When TaRuGa (space group P-62m) is calculated with r²SCAN, the Ta 5d PDOS per atom integrated over occupied states is 3.8, the barycentre of the filled part of the Ta 5d band referenced to the Fermi energy is -2.76 eV, the Ru 4d PDOS per atom integrated over occupied states is 7.3, the barycentre of the filled part of the Ru 4d band referenced to the Fermi energy is -2.77 eV, the Ga 4s PDOS per atom integrated over occupied states is 1.1 and the barycentre of the filled part of the Ga 4s band referenced to the Fermi energy is -7.40 eV.

We ran r²SCAN on MgIr₃(SO₄)₆ (space group R3) and found that its C15 is 6.4 GPa.